Computed values

Calculations on monoclinic BaTe4O9 (C2/c) with r2SCAN shifted to the HSE06 gap yield a n∞ of 2.02, a clamped-ion dielectric permittivity ε(∞) of 4.09, a refractive index n (λ = 589 nm) of 2.08, a double refraction at long wavelengths of 0.140, an optical birefringence at 589 nm of 0.159 and an Abbe number of 25.
Calculations on RbUOS2 (P21/m) with r2SCAN+rVV10 shifted to the HSE06 gap yield a n∞ of 2.03, a clamped-ion dielectric permittivity ε(∞) of 4.11, a refractive index n (λ = 589 nm) of 2.10, a double refraction at long wavelengths of 0.238, an optical birefringence at 589 nm of 0.285 and an Abbe number of 20.